Simulation summary

TaTiNb2Zn12 (I4/mmm) by SevenNet-0 (machine-learned potential) => cell volume per atom 15.3 Å³ per atom
Hf3ZrPd4Ge4 (Pm) by PBEsol => cell volume per atom 16.5 Å³ per atom
Zn4HfSn3O12 (P-1) by r2SCAN => cell volume per atom 11.1 Å³ per atom
Mg4AsSe2I (I-4) by PBEsol => cell volume per atom 28.5 Å³ per atom